| formula | symmetry | case | theory | remark | result |
|---|---|---|---|---|---|
| SiCl4 adsorbed on the bare (111) surface of Si in a (2×2) adatom plus rest-atom reconstruction | - | non-dissociative adsorption, θ = 0.65 nm⁻² | HSE06-D3//r2SCAN+rVV10 | the same calculation in r2SCAN+rVV10 missed its lab check; at best metastable, as a reacted form is lower in r2SCAN+rVV10 | E_slab+ads − E_slab − E_ads,free -0.67 eV |
| interstitial hydrogen in amorphous In2O3 | - | 180-atom supercell, sample 1 | r2SCAN + transition-state theory | a learned potential made the glass; the activation energy is too high, to judge by measurements | Arrhenius activation energy of the defect diffusivity (q = +1, 100–400 °C) 1.11 eV; log10 of the Arrhenius prefactor of the diffusivity in cm²/s for charge +1 between 100 and 400 °C -2.2 |
| Ta2N (ditantalum nitride) | P-31m, trigonal | aluminum diffusing interstitially | r2SCAN | - | q_Bader(Al) at the transition state 0.65 e; m_Al at the TS 0.0 μ_B; relaxation volume at the saddle point 16.1 Å3; minimum Al-Ta distance at the transition state 2.23 Å; minimum Al-N distance at the transition state 2.72 Å |
| Ce-on-Hf substitutional defect at a head-to-tail 90° domain wall parallel to (011) in polar o-phase (Pca21) HfO2 | - | twinned by (a,c,b) so that b and c swap, net defect charge 0, site (0, 0, 0) of the nonpolar prototype cell, 74 Å² of domain wall for each defect, wall propagation with oxygens staying within their cation tetrahedra | PBEsol on r2SCAN+rVV10 geometries | not checked against measurements | energy barrier for moving the defect-free domain wall over the same wall area 0.079 eV |